Computed values

CHCO_ads on rhodium (100) by optB88-vdW//rev-vdW-DF2 (remark: the same calculation in rev-vdW-DF2 missed its lab check) -> formation energy (against CH4(g), H2O(g) and H2(g)) 2.15 eV
CHCC(CH)O_ads on iridium (100) by rev-vdW-DF2 -> shortest bond from adsorbate C to surface Ir 2.04 Å, C-H bond length within the adsorbate 1.10 Å, longest C-C bond length within the adsorbate 1.52 Å, C-O bond length within the adsorbate 1.22 Å
hydroxylated α-Al2O3(0001) termination with 15.3 μ-OH/nm², O atom (in CH3AlClO3; bonded to O and C; accepting an H bond from O) of the adsorbed product of the step O-AlMeCl* + O3 → O-AlCl(CH2-OOOH)* (earlier: AlMe2Cl monomer binds at O-H and loses Me as CH4), adsorbed at a surface density of 0.73 × 10¹⁴ per cm² by r2SCAN ΔSCF on r2SCAN+rVV10 geometries (remark: not checked against measurements; the product may have lower forms) -> core-level O 1s binding-energy shift (relative to O bonded to O in gaseous O3) -4.20 eV, initial-state part of the O 1s shift (relative to O bonded to O in gaseous O3) -2.34 eV, final-state (screening) part of the O 1s shift (relative to O bonded to O in gaseous O3) -1.86 eV
wurtzite AlN (P63mc), Ca on Al's site next to Si on Al's site, charge 0, C1 symmetry by RPBE at r2SCAN's lattice -> mean distance from Si to 2 N neighbours (for the defect's Si) 1.746 Å
homogeneous gas-phase protolytic reaction between Si(CH3)4 and CH3OH producing Si(CH3)3(OCH3) and CH4 by transition-state theory with Eckart tunneling on r2SCAN-D4//ωB97X-D3(BJ) (remark: the same calculation in ωB97M-V missed its lab check on rates) -> log10 of the rate constant in cm³ molecule⁻¹ s⁻¹ (100 °C, high-pressure limit) -38.5, log10 of the rate constant in cm³ molecule⁻¹ s⁻¹ (200 °C, high-pressure limit) -33.3, log10 of the rate constant in cm³ molecule⁻¹ s⁻¹ (300 °C, high-pressure limit) -29.8, log10 of the rate constant in cm³ molecule⁻¹ s⁻¹ (400 °C, high-pressure limit) -27.4
interstitial hydrogen in amorphous Ga2O3, 180-atom cell, configuration 3, Fermi energy at the conduction band edge, ½H2 reference by HSE06 (relaxed in HSE06) (remark: a learned potential made the glass; the activation energy is too high, to judge by measurements) -> lowest formation energy plus long-range migration barrier (charge +1) 0.87 eV
m-hafnium oxide, Ba_Hf–S_O, charge 0, on the O site with 3 Hf at 2.04 to 2.14 Å, atom: Ba with 6 O at 2.34 to 2.64 Å and 1 S at 2.74 Å, part of the defect by r2SCAN -> Bader charge of Ba (ground state) 1.54 e
reaction of [Zr(OH)4(H2O)2] with C4H4O4 in water to give [Zr(C4H2O4)(OH)2(H2O)2] and 2 H2O, ligand, in any protonation state: maleate by LC-ωPBE-D3(BJ)/SMD//B3LYP-D4 with no outer waters (remark: not checked against measurements, and ωB97M-V/SMD's mean absolute error on binding constants is 9.3 log units) -> log10 of the equilibrium constant at 25 °C 9.7
vacancy on an O site near the interface of SiO2 with polar-face 4H-SiC (structure model 3), 0.6 Å into the amorphous SiO2 from interface 2, the C face, (000-1), of 4H-SiC against SiO2, at a site bonded to 1 C + 1 Si, Fermi level at the VBM of 4H-SiC, against O2 molecules by r2SCAN (remark: one site in one model; not checked against measurements) -> formation energy (charge +1) 4.06 eV
cubic scandium oxide, point defect Vac_O, μ_tot(q = 0) = 0 μB, μ_tot(q = -1) = 1 μB by HSE06 (remark: such values missed their lab check) -> relaxation energy (charge 0, from the geometry of charge -1) 0.81 eV, Huang Rhys factor (charge 0, from the geometry of charge -1) 15, effective phonon energy (charge 0, along the 0/-1 configuration coordinate) 45 meV, relaxation energy (charge -1, from the geometry of charge 0) 0.66 eV, Huang Rhys factor (charge -1, from the geometry of charge 0) 12, effective phonon energy (charge -1, along the 0/-1 configuration coordinate) 41 meV
(101)-oriented alpha-cristobalite SiO2 with 4.9 Q3 Si-OH surface sites per nm², band of the bend of OH bonded to Si (mixed with the Si-O stretch of OH bonded to Si; motion of the slab's own bonds; the higher in wavenumber of 2 such; 2 modes per cell) at the reacting site after the step O-SiMe3* + AlCl3 → O-AlCl2* + SiMe3Cl (earlier: SiMe3(NMe2) binds at O-H and loses NMe2 as HNMe2), slab model with a cell area of 1.6 nm² by r2SCAN+rVV10 (remark: not checked against measurements; the product may have lower forms) -> infrared intensity (per cell, field normal to the surface) 11 km/mol
amorphous TeO2, reaction Te-O + NH3 → Te-NH2 + H-O of one molecule with one Te-O bond, at one 1.99 Å bond picked as typical, with the attacked Te bonded to 4 O, and the leaving O to 2 Te at an angle of 123° to the bond by r2SCAN on r2SCAN+rVV10 geometries (remark: barely checked against measurements; a learned potential made the glass; other bonds change too; probably about 0.2 eV too low, to judge by coupled cluster on molecules; includes the molecule's move from another atom, where it may react more easily; the attacked bond doesn't fully break) -> activation barrier (from the molecule's lowest state beside the bond) 1.58 eV
rhombohedral perovskite lanthanum aluminate, Vac_O–Vac_O, charge +2, atom: O with 2 Al at 1.83 to 1.93 Å and 4 La at 2.60 to 2.84 Å, 2.6 Å from the defect by r2SCAN (remark: the vacancy's electrons may be shared out unevenly) -> Bader charge of O (ground state) -1.58 e, change in the Bader charge of O (from the perfect crystal) -0.03 e
amorphous In-Ga oxide (In:Ga = 1:2), O atom (bonded to 2 In and 2 Ga; to 2 In and 1 Ga without the defect; 2.43 Å from the defect) at an O vacancy holding one H (charge +1; as H on metal; the missing O was bonded to 1 In and 3 Ga; nearest metals Ga at 1.9 Å, Ga at 1.9 Å, Ga at 2.4 Å, In at 2.7 Å and Ga at 3.2 Å) by r2SCAN (remark: such values missed their lab check; a learned potential made the glass; the sign means little, as η is near 1) -> quadrupole coupling C_Q of ¹⁷O 2.60 MHz, field-gradient asymmetry η 1
the gas-phase dissociative ionization e⁻ + WF2Cl4 → WF2Cl3 + Cl⁺ + 2 e⁻ by CCSD(T)//ωB97X-D3(BJ) (remark: not checked against measurements; some of this molecule's thresholds have a large triples correction) -> thermochemical threshold energy at 0 K 15.25 eV
an N vacancy with added Cl near the interface of SiO2 on the polar faces of GaN, 1.3 Å into the GaN from interface 1, the Ga face, (0001), of GaN against SiO2 by TASK (remark: one site in one model; the same calculation in HSE06 missed its lab check) -> transition level above valence band of GaN (+2/+1) 1.48 eV, transition level above valence band of GaN (+1/0) 2.43 eV
amorphous indium-gallium oxide (2:1 In:Ga), O atom (bonded to 1 In and 2 Ga; 1.53 Å from the defect) at an O vacancy with one H 4.4 Å away (charge +1; as H on metal; the missing O was bonded to 1 In and 2 Ga; the metals nearest to the vacant site are Ga at 2.1 Å, Ga at 2.5 Å, In at 2.7 Å, In at 3.1 Å and Ga at 3.2 Å) by r2SCAN (remark: such values missed their lab check; a learned potential made the glass; the sign means little, as η is near 1) -> quadrupole coupling C_Q of ¹⁷O -5.00 MHz, field-gradient asymmetry η 0.94
a-InGaZnO (In:Ga:Zn = 3:2:1), O atom (bonded to 1 In and 2 Ga; 3.89 Å from the defect) at interstitial H (charge -1; as H on metal; nearest metals In at 1.9 Å, In at 1.9 Å, Zn at 2.3 Å, In at 2.7 Å and Ga at 3.3 Å) by LAK on r2SCAN geometries (remark: such values missed their lab check; a learned potential made the glass; usually not the lowest form at this charge) -> quadrupole coupling C_Q of ¹⁷O 4.49 MHz
amorphous Ga-Zn oxide (Ga:Zn = 1:2), Ga atom (bonded to 5 O; 3.10 Å from the defect) at an O vacancy (charge 0; the missing O was bonded to 3 Ga and 1 Zn; nearest metals Ga at 1.6 Å, Ga at 1.7 Å, Ga at 2.1 Å, Zn at 2.4 Å and Ga at 3.1 Å) by r2SCAN (remark: not checked against measurements; a learned potential made the glass; with the core hole its sign may differ) -> initial-state Ga 1s binding-energy shift (relative to its element's mean in the defect-free film) -0.03 eV, initial-state Ga 1s binding-energy shift (relative to the same atom without the defect) -0.06 eV
zero-bias MIM junction of FE HfO2(001) (Pca2_1) with Mo(110) on both sides, 8 cation planes thick, bcc Mo strained to fit the film, abrupt single-domain model, polarization counted from cubic fluorite, with 1/2 N added for each outermost cation at its top interface, polarized away from the top interface by RPBE on r2SCAN+rVV10 geometries (remark: not checked against measurements) -> out-of-plane electric field in the film (negative if it opposes the polarization) 2.3 MV/cm
GaP (gallium phosphide), N_P–S_P, charge 0, spin 1/2, about Cs symmetry, nucleus: Ga with 1 N at 2.03 Å and 3 P at 2.39 to 2.42 Å, 3.28 Å from the atom with the most spin, mean of 2 alike by HSE06 (remark: this charge is never the stable one; rough, as it's sensitive to the k-mesh; the isotropic part lacks core polarization) -> isotropic ⁶⁹Ga hyperfine coupling a 109 MHz, axial ⁶⁹Ga hyperfine coupling b (A∥ = a + 2b) 4.23 MHz
GaN (gallium nitride), P_N–Be_i, charge +1, spin 1/2, about Cs symmetry, nucleus: P with 1 Be at 2.09 Å and 4 Ga at 2.24 to 2.26 Å, part of the defect, 2.09 Å from the atom with the most spin by HSE06 (remark: this charge is never the stable one; the isotropic part lacks core polarization) -> principal ³¹P hyperfine value (smallest in size) 45.5 MHz, principal ³¹P hyperfine value (middle in size) 51.7 MHz, principal ³¹P hyperfine value (largest in size) 69.5 MHz
cubic Y2O3 (Ia-3), Zr on Y's site, on the Y site with 6 O neighbours at a mean 2.28 Å, net spin 0 μB at charge +1 and 1 μB at charge 0, in a metastable form at charge +1 by HISS + one-dimensional multiphonon theory with HSE06 coupling (remark: from an extrapolated curve; near or past the s-wave limit, so it only shows fast capture; such values missed their lab check badly, and real capture can be far faster) -> direct multiphonon capture cross-section at 300 K (electron capture at charge +1) 5.3e-14 cm²
amorphous InGaZnO4 of low density (5.24 g/cm³), hydroxyl's O at interstitial H (charge -1; with two electrons trapped on metals) by HSE06 ΔSCF on r2SCAN geometries (remark: a learned potential made the glass; without the cell's charged background, about 0.2 eV higher per unit of positive charge; some sites may ionize in a larger cell; some sites aren't minima in HSE06; most sites include a lasting rearrangement of the glass; most sites are probably less stable than at charge +1) -> core-level O 1s binding-energy shift (relative to its element's mean in the defect-free film, mean over the 7 sites where it's bonded to 1 In and 1 Zn) 0.76 eV, core-level O 1s binding-energy shift (relative to its element's mean in the defect-free film, mean over the 4 sites where it's bonded to 1 In and 2 Zn) 1.24 eV